crystal; symmetry; method; energy above hull [meV/atom]; density [g/cm³]
MoPaCeO6; P-31c; r2SCAN+U; 169; 7.20